First-principles data

monoclinic AlGaBAs₃ in #8, (010) face, 7.5 Å film | sX-LDA | electron affinity χ: 4.52 eV
orthorhombic Ti₂HfGeO₈ in #71, (001) face, 9.8 Å film | r2SCAN+D3(BJ)-ATM | electron affinity χ: 5.50 eV
orthorhombic barium magnesium tetrafluoride (BaMgF₄) in #63, (010) face, 21.6 Å film | r²SCAN | electron affinity χ: 1.04 eV
Ti5Se4 in I4/m, (001) surface, 3.4 Å film | BEEF-vdW | electron affinity χ: 3.90 eV
orthorhombic WZrMn₂O₈ in #65, (010) face, 3.5 Å film | PBEsol+SOC (remark: not the ground state) | electron affinity χ: 5.91 eV
orthorhombic PdBaS₂ in #63, (110) face, 11.3 Å film | mTASK | electron affinity χ: 2.08 eV
Na2Li2SrP2 in R-3m, (11-20) surface, 4.4 Å film | SCAN+rVV10 | electron affinity χ: 2.19 eV
cubic NiAgRb₂F₆ in #225, (110) face, 8.9 Å film | HSE (remark: doubtful) | electron affinity χ: 5.95 eV
monoclinic ordered CdS₀.₆Se₀.₄ in #8, (010) face, 4.2 Å film | optB88-vdW | electron affinity χ: 3.74 eV
Pb2CdSnTe4 in P4mm, (110) surface, 6.3 Å film | HSE | electron affinity χ: 3.85 eV
rhombohedral Zn₂Cd₂KAs₃ in #166, (112̄0) face, 10.5 Å film | SG4 | electron affinity χ: 3.62 eV
ScSe2 in P-1, sheet, 3 layers | vdW-DF3-opt2 | electron affinity χ: 4.87 eV
trigonal ordered In₀.₅Ga₀.₅Te in #164, sheet, 2 layers | MS-B86bl | electron affinity χ: 3.90 eV
tetragonal ordered In₀.₈Ga₀.₂As in #82, (100) face, 9.5 Å film | HSEsol | electron affinity χ: 3.71 eV
orthorhombic ordered PbS₀.₇₅Se₀.₂₅ in #59, (001) face, 16.8 Å film | HSE | electron affinity χ: 3.46 eV
KCuSe in P63/mmc, (11-20) surface, 8.2 Å film | HSE | electron affinity χ: 2.12 eV